alpha-cristobalite SiO₂ (101) surface, single silanol coverage 4.9 /nm², reaction O-HfCl3* + tBuOH → O-HfCl2(OtBu)* + HCl (co-reactant's ligand exchange; following O-H* + HfCl4 → O-HfCl3* + HCl; the grafted Hf is bonded to one O and one OH of the surface), surface supercell of 1.63 nm² | r²SCAN+rVV10 | Hf-O bond length of the newly formed bond in the product: 1.93 Å